According to r2SCAN meta-GGA, ordered Sn-for-Si substitution (1 per 16 Si sites) in Si (silicon) (Fd3̄m) (Si₁₅Sn (F4̄3m), uncharged cell, pure shear stress on (111) along [112̄], other stresses zero) (remark: not checked against measurements; earlier instabilities weren't tested) has a theoretical strength in shear τ_th (first local maximum of the Cauchy stress) of 8.23 GPa, an engineering shear strain γ_m corresponding to the stress maximum of 38.5 % and a solute-induced relative change in the ideal shear strength (ISS) of the host of -13.0 %.
At the DFT (PBEsol) level, an ordered alloy with Sn on 1 of 8 Al sites in AlN (P63mc) (wurtzite structure, neutral Al7SnN8 cell of symmetry P3m1, in shear on (10-10) along [-12-10], other stresses relaxed) (remark: not checked against measurements; earlier instabilities weren't tested) shows a theoretical strength in shear τ_th (first local maximum of the Cauchy stress) of 15.2 GPa, an engineering shear strain γ_m corresponding to the stress maximum of 24.5 % and a solute-induced relative change in the ideal shear strength (ISS) of the host of -9.6 %.